With DFT-LDA, we obtain for (Mg, Hf)-codoped w-Al₀.₆₇Sc₀.₃₃N with Mg on 4.17% and Hf on 4.17% of cation sites (0 GPa, Al₂₈Sc₁₆Hf₂Mg₂N₄₈ quasirandom supercell, single configuration) (remark: not checked against measurements) a unit-cell dimension a of 3.286 Å and a c-axis lattice parameter of 4.894 Å.
With HSE06 on r2SCAN geometries, we obtain for an In atom (bonded to 5 O; 2.64 Å from the defect) at an O vacancy holding one H (charge +1; as H on metal; the missing O was bonded to 2 In and 2 Zn; nearest metals Zn at 1.8 Å, Zn at 1.8 Å, In at 2.6 Å, In at 2.7 Å and Ga at 2.8 Å) in melt-quenched amorphous InGaZnO₄ (quench rate 270 K/ps) (remark: such values missed their lab check, which had only other elements; a learned potential made the glass) a QCC C_Q for In-115 of 309 MHz.
Calculations on a Ga atom (bonded to 4 O; 2.94 Å from the defect) at interstitial H (charge -1; as H on metal; nearest metals Zn at 1.6 Å, Ga at 1.8 Å, Zn at 2.8 Å, Zn at 2.9 Å and Ga at 2.9 Å) in amorphous phase of In-Ga-Zn-O with 1:3:2 cation stoichiometry with r2SCAN meta-GGA (remark: such values missed their lab check; a learned potential made the glass; usually not the lowest form at this charge) yield a quadrupole interaction constant C_Q of the ⁷¹Ga nucleus of 15.1 MHz and a η (EFG) of 0.29.
With r2SCAN + Landauer transport, we obtain for the Σ75 (3 4̄ 0)/(2 1̄1 10) asymmetric GB (52.2°) of CsCl-type RuAl with Al occupying Ru sites (antisite coverage 3.0 atoms/nm², most stable arrangement identified) (remark: this method missed its lab check on pure metals' clean boundaries; includes any change in the boundary's own structure) an increase in resistance-area product over the clean boundary of 0.72 fΩ m².
Calculations on the aqueous equilibrium [Bi(H2O)8]³⁺ + C2H7NO ⇌ [Bi(C2H8NO)(OH)(H2O)5]³⁺ + 2 H2O (ligand, in any protonation state: ethanolamine) with LC-ωPBE-D3(BJ)/SMD//B3LYP-D4 with no outer waters (remark: the same calculation in ωB97M-V/SMD missed its lab check; the method's mean absolute error on like measurements is 8.8 log units) yield a log10 of the complex formation constant at 25 °C of 8.3.
Calculations on an ordered monolayer of the phosphonic acid C12H11O3P (R-PO(OH)2 → RPO3H* + ½ H2, R = biphenyl-4-yl) on W(110) (clean surface) (grafting density 3.54 molecules/nm², 1 per simulation cell) with rev-vdW-DF2 yield an average number of molecule–surface bonds of 2 per molecule and an average O(molecule)–W(surface) bond distance of 2.13 Å.
Calculations on the reaction CH3C(CH3)NC(CH3)(O)O* → CH3C(CH3)NC(CH3)O* + O* on Cu(111) with harmonic transition-state theory on optB88-vdW//rev-vdW-DF2 (remark: the same calculation in rev-vdW-DF2 missed its lab check on barriers) yield a log10(k_1/s⁻¹), forward step, T = 200 °C of 10.4, a log10(k_1/s⁻¹), forward step, T = 300 °C of 10.9, a log10(k_1/s⁻¹), forward step, T = 400 °C of 11.3 and a lg(k_rev/s⁻¹) at 300 °C, site-normalised, unit coverages of 11.1.
With DFT (PBEsol), we obtain for Rh(335) (Fm3̄m) (non-reconstructed, misoriented from the (111) plane) (remark: not checked against measurements) a work function Φ of 5.05 eV. In the lab, Rh (fcc, Fm-3m) shows a work function of 4.8 eV (photoelectric).
Calculations on the reaction SiH3CH3(g) → SiH2CH3* + H* (dissociative adsorption) at two neighbouring rebonded atoms at a step's foot (bare Ge and bare Ge) on otherwise H-saturated Si(001)(2×1) containing rebonded SB steps (cell cross-section 4.73 nm² parallel to the surface) with transition-state theory on RPBE//r2SCAN+rVV10 (remark: r2SCAN+rVV10 missed its lab check on barriers) yield a log10 of the reaction rate per free site in s⁻¹ from the gas at 1 Torr and 400 °C of 0.2, a log10 of the reaction rate per free site in s⁻¹ from the gas at 1 Torr and 600 °C of 0.7, a log10 of the reaction rate per free site in s⁻¹ from the gas at 1 Torr and 800 °C of 1.1 and a log10 of the reaction rate per free site in s⁻¹ from the gas at 1 Torr and 1000 °C of 1.3.
With r2SCAN with HSE06 band edges, we obtain for a substitutional Sn impurity at the Ga site in β-Ga₂O₃ (4i Wyckoff site, 6 O neighbours, mean distance 2.00 Å) (remark: this method missed its lab check) a highest stable defect charge state of 1 e and a lowest stable defect charge state of 0.00 e.
With harmonic transition-state theory on rev-vdW-DF2, we obtain for B–C bond cleavage (BC* → B* + C*) on the (110) face of Mo (remark: this method missed its lab check on barriers) a log10(k_1/s⁻¹), forward step, T = 200 °C of 0.3, a log10(k_1/s⁻¹), forward step, T = 300 °C of 2.6, a log10(k_1/s⁻¹), forward step, T = 400 °C of 4.2 and a lg(k_rev/s⁻¹) at 300 °C, site-normalised, unit coverages of 5.9.
Calculations on the reaction CH3NH2* → CH3* + NH2* on Si-terminated NbSi2(10-12) with RPBE//rev-vdW-DF2 yield a transition-state energy referenced to the vapour-phase reactant of 1.13 eV.